optB88-vdW//r2SCAN+rVV10 gives the reaction O-H* + Ru(EtCp)2 → O-Ru(EtCp)* + EtCpH (Ru(EtCp)2 = bis(ethylcyclopentadienyl)ruthenium) at a full inhibitor layer of (3-aminopropyl)triethoxysilane (bound by APTES + H* → SiC7H18NO2* + C2H6O; 1.4 per nm²) on amorphous SiO2 with 4.1 OH per nm² (1.45 nm² cell) (remark: not checked against measurements; an unconfirmed saddle; one patch of a glass that a learned potential made; the slab has a lower form) a transition-state energy (relative to the separated reactants) of 1.38 eV and an activation barrier (from the adsorbed state) of 2.51 eV. rev-vdW-DF2//r2SCAN+rVV10 predicts that the reaction N-H* + MoOF4 → N-MoOF3* + HF at a full inhibitor layer of acetic acid (bound by AcOH + NH2* → C2H3O2* + NH3; 4.3 per nm²) on amorphous Si3N4 with surface densities of 4.3 NH2 and 4.3 NH per nm² (1.16 nm² supercell) (remark: not checked against measurements; a structure isn't fully relaxed; from a constrained structure, not a true saddle; its edge-sharing tetrahedra may be unusually reactive; one patch of a glass that a learned potential made; the slab has a lower form) has a transition-state energy (relative to the separated reactants) of 0.28 eV, an activation barrier (from the adsorbed state) of 1.35 eV and a shift of the transition-state energy by the inhibitor (inhibited less uninhibited surface, each at its best site) of 0.87 eV. rev-vdW-DF2//r2SCAN+rVV10 predicts that the reaction [C2H3O2]* + MoCl5 → Cl* + [C2H3O2]MoCl4* at a full inhibitor layer of acetic acid (bound by AcOH → C2H3O2* + ½ H2; 7.6 per nm²) on clean Ru(0001) (1.57 nm² supercell) (remark: not checked against measurements) has a transition-state energy (relative to the separated reactants) of 1.15 eV and a reaction energy (from the separated reactants to the adsorbed products) of 0.27 eV.